First-principles data

EtCpH adsorbed on Ni/Si-terminated NiSi(010) (axes b < a < c), EtCpH: 1-ethylcyclopentadiene by rev-vdW-DF2 => change in zero-point energy upon adsorption 0.04 eV, sum of net atomic Bader charges over the adsorbate -1.24 e, work-function difference between the surface with and without the adsorbate, one adsorbate per 1.16 nm² -0.76 eV, upper end of the adsorbate's harmonic vibrational spectrum 3053 cm^-1
HI adsorbed on Al-terminated γ-TiAl(110) by rev-vdW-DF2 => change in zero-point energy upon adsorption 0.02 eV, sum of net atomic Bader charges over the adsorbate -0.08 e, work-function difference between the surface with and without the adsorbate, one adsorbate per 1.37 nm² -0.12 eV, upper end of the adsorbate's harmonic vibrational spectrum 2034 cm^-1
WO₂I* on W(110) by rev-vdW-DF2 (remark: some starts fell apart, so it may be short-lived) => change in zero-point energy upon adsorption 0.02 eV, sum of net atomic Bader charges over the adsorbate -1.36 e, work-function difference between the surface with and without the adsorbate, one adsorbate per 1.14 nm² -0.30 eV, upper end of the adsorbate's harmonic vibrational spectrum 701 cm^-1
SiClF₃ on a C54 TiSi₂(131) surface terminated by both Si and Ti atoms (indexed with a < b < c) by rev-vdW-DF2 => change in zero-point energy upon adsorption 0.02 eV, sum of net atomic Bader charges over the adsorbate -0.07 e, work-function difference between the surface with and without the adsorbate, one adsorbate per 1.11 nm² -0.34 eV, upper end of the adsorbate's harmonic vibrational spectrum 972 cm^-1